crystal & space group & system & method & result \\
\hline
ordered Ta$_{0.5}$Nb$_{0.5}$C & P$\bar{6}$m2 & - & WC & density of states within about 0.2 eV of the Fermi level 0.432 states/eV per atom; mean Fermi velocity 6.123 10⁵ m/s \\
TaPtS$_4$ & P2/m & - & r2SCAN+D3(BJ) & density of states within about 0.2 eV of the Fermi level 0.545 states/eV per atom \\
TiNbO$_4$ & Cmmm & -2.25% uniaxial strain along [100], other dimensions held & r2SCAN & density of states within about 0.2 eV of the Fermi level 0.541 states/eV per atom; energy relative to the unstrained cell 9.648 meV/atom; uniaxial stress, positive in tension -12.81 GPa \\
InS & F$\bar{4}$3m & - & PBE & density of states within about 0.2 eV of the Fermi level 0.585 states/eV per atom; mean Fermi velocity 4.616 10⁵ m/s; energy relative to the Pnnm structure 249.2 meV/atom \\
VWN$_2$ & Pmm2 & -0.8% uniaxial strain along [001] & r2SCAN & density of states within about 0.2 eV of the Fermi level 0.463 states/eV per atom; mean Fermi velocity 4.006 10⁵ m/s; energy relative to the unstrained cell 1.214 meV/atom; uniaxial stress, positive in tension -4.931 GPa \\
Zr$_2$NO & R$\bar{3}$m & at 10 GPa & PBEsol & density of states within about 0.2 eV of the Fermi level 0.371 states/eV per atom; mean Fermi velocity 7.755 10⁵ m/s \\
IrCoAl$_2$ & P4/mmm & +1.2% uniaxial strain along [001] & PBEsol & density of states within about 0.2 eV of the Fermi level 0.349 states/eV per atom; spin polarisation near the Fermi level 14.39 %; largest spin moment on one atom 0.173 μB; energy relative to the unstrained cell 1.544 meV/atom; uniaxial stress, positive in tension 3.272 GPa \\
Al$_2$Cu & C2/m & -1% biaxial strain in the (001) plane & r2SCAN & density of states within about 0.2 eV of the Fermi level 0.275 states/eV per atom; energy relative to the unstrained cell 1.644 meV/atom; mean in-plane stress, positive in tension -1.759 GPa \\
TiGeSi & Fdd2 & +1.6% biaxial strain in the (001) plane & PBEsol & density of states within about 0.2 eV of the Fermi level 0.376 states/eV per atom; energy relative to the unstrained cell 8.485 meV/atom; mean in-plane stress, positive in tension 6.112 GPa \\
NbRu$_2$Al & P4/mmm & -1.2% uniaxial strain along [100] & PBE & density of states within about 0.2 eV of the Fermi level 0.318 states/eV per atom; energy relative to the unstrained cell 2.177 meV/atom; uniaxial stress, positive in tension -3.617 GPa \\
TaMoN$_2$ & P$\bar{6}$m2 & - & LDA & density of states within about 0.2 eV of the Fermi level 0.513 states/eV per atom; mean Fermi velocity 3.585 10⁵ m/s \\
Hg2PI & R3m & - & PBEsol & density of states within about 0.2 eV of the Fermi level 0.067 states/eV per atom \\